Simulation summary

Formula; Space group; Theory; CIELAB lightness; a* coordinate in CIELAB color space; b*; C*ab
Sc2Ni2Au; P4/mbm; DFT (r2SCAN); 78; 1; 2; 2
CaPd4Ag2; I4/mmm; DFT (r2SCAN); 75; 1; 4; 4
Tb5Au2Sb; I4/mcm; DFT (r2SCAN); 74; 0.00; 9; 9
CaIr2As2; P4/nmm; DFT (r2SCAN); 76; 1; 11; 11
Mg3Ir2PtIn3; P-62m; DFT (r2SCAN); 76; -1; 10; 10
La6Os2PtBr3; C2/m; r2SCAN+rVV10; 64; 3; -5; 5
Sr2IrCuIn4; Amm2; DFT (r2SCAN); 75; 2; -1; 2
Sc3Cu2Ga; P4/mmm; DFT (r2SCAN); 74; 3; 7; 7
Mg3Pd4Sn; I4/mmm; DFT (r2SCAN); 79; 8; 24; 26
dimolybdenum carbide; Pbcn; DFT (r2SCAN); 81; -3; 1; 3
LaNi4Ga; Cmmm; DFT (r2SCAN); 82; -2; 6; 6
SnAsN; P21/c; r2SCAN+rVV10; 79; -3; -2; 3